We ran r2SCAN-L on Cd₂Sn₃O₈ (C2/m, No. 12) (remark: doubtful) and found that its direction-averaged hole mass mh (harmonic mean) is 3.281 m_e.